Calculated properties

According to DFT-PBEsol, orthorhombic B4AlP4As [Imm2] has a formation energy of -0.25 eV/atom.

According to PET-OMat-S (machine-learned potential), rhombohedral ordered Ga0.5Al0.5N [R3m] has a formation energy of -0.98 eV/atom.

At the PET-OMat-S (machine-learned potential) level, hexagonal ZrRu2 [P63/mmc] shows a formation energy of -0.37 eV/atom.

At the LAK level, rhombohedral ScAlO3 [R3] (R3 chemical order, 62% hetero-pairs) (remark: doubtful: it includes the strain energy of another functional's geometry) shows a formation energy of -3.51 eV/atom.

According to DFT-PBEsol, orthorhombic NiCdO4 [Amm2] (remark: doubtful: it includes the strain energy of another functional's geometry) has a formation energy of -0.33 eV/atom.

At the DFT-PBEsol level, a two-dimensional crystal of HfSnS3Se shows a formation energy of -0.91 eV/atom.

According to rSCAN, a two-dimensional crystal of SnPtS2Se2 (remark: doubtful: it includes the strain energy of another functional's geometry) has a formation energy of -0.47 eV/atom.

At the DFT-PBEsol level, Y2MgSe4 [Fd-3m] shows a formation energy of -1.69 eV/atom.

According to DFT (LDA), rhombohedral Ge3Si11 [R3m] (remark: doubtful: it includes the strain energy of another functional's geometry) has a formation energy of 0.01 eV/atom.

According to rev-vdW-DF2, monoclinic MoV3S8 [C2/m] (remark: doubtful: it includes the strain energy of another functional's geometry) has a formation energy of -0.88 eV/atom.

According to DFT (LDA), CdZnTe2 [R-3m] has a formation energy of -0.21 eV/atom.

According to MACE-MPA-0+D3(BJ) (machine-learned potential), monoclinic Zn2As2O7 [C2/m] has a formation energy of -1.47 eV/atom.

According to r2SCAN+rVV10, cubic Ti3Ge [Pm-3n] (remark: doubtful: it includes the strain energy of another functional's geometry) has a formation energy of -0.45 eV/atom.

According to DFT (LDA), rhombohedral NaCrSe2 [R-3m] (remark: doubtful: it includes the strain energy of another functional's geometry) has a formation energy of -0.75 eV/atom.

At the DFT-PBE level, rhombohedral PbSiGe2 [R3m] shows a formation energy of 0.23 eV/atom.

According to MACE-MPA-0 (machine-learned potential), tetragonal CdPb3O4 [P4mm] (remark: doubtful: it includes the strain energy of another functional's geometry) has a formation energy of -1.13 eV/atom.

According to DFT-PBE, tetragonal Ho4FeAs [P4/mcc] has a formation energy of -0.41 eV/atom.

In the lab, PbTiO3 (distorted CaTiO3 type, P4mm) shows a formation enthalpy of -286.5 kcal/mol, or -2.485 eV/atom (298 K). At the DFT-PBE level, cubic PbTiO3 (starting from the Pm-3m structure) shows a formation energy of -2.29 eV/atom.

At the DFT-PBE level, trigonal ordered In0.5Al0.5P0.5As0.5 [P3m1] shows a formation energy of -0.34 eV/atom.

At the DFT (LDA) level, tetragonal Al3As2Sb [I-4m2] shows a formation energy of -0.37 eV/atom.

When MgGeO3 (phase not stated) is measured, the formation enthalpy is -1208.3 kJ/mol (298 K). At the optB88-vdW level, MgGeO3 [C2/m] (remark: doubtful: it includes the strain energy of another functional's geometry) shows a formation energy of -2.41 eV/atom.

According to PET-OMat-S (machine-learned potential), Zr4Nb2C3N3 [P3m1] has a formation energy of -1.21 eV/atom.

At the WC level, orthorhombic Ru2RhNi [Pmmm] shows a formation energy of 0.12 eV/atom.

At the DFT-PBEsol level, tetragonal Ti2TaRu3 [P4/mmm] (remark: doubtful: it includes the strain energy of another functional's geometry) shows a formation energy of -0.62 eV/atom.

At the DFT-PBEsol level, SnTa4C3Ge2 [P3m1] shows a formation energy of 0.34 eV/atom.

At the revPBE level, cubic Pt3Au [Pm-3m] shows a formation energy of 0.05 eV/atom.

At the DFT-PBEsol level, orthorhombic HfNb3O8 [Immm] (remark: doubtful: it includes the strain energy of another functional's geometry) shows a formation energy of -2.84 eV/atom.

According to DFT-PBEsol, monoclinic TaFePb2Si2 [C2/m] has a formation energy of 0.34 eV/atom.

According to DFT (LDA), monoclinic Al2B3N4P [Cm] (remark: doubtful: it includes the strain energy of another functional's geometry) has a formation energy of -1.15 eV/atom.

According to DFT-PBE, In2GeSiO7 [Cm] (remark: doubtful: it includes the strain energy of another functional's geometry) has a formation energy of -1.88 eV/atom.

At the PET-MAD-S 1.6 (machine-learned potential) level, BaHfNCl [R3m] shows a formation energy of -1.47 eV/atom.

According to PET-OMAD-S (machine-learned potential), tetragonal NbWAl6 [P4/mmm] has a formation energy of -0.28 eV/atom.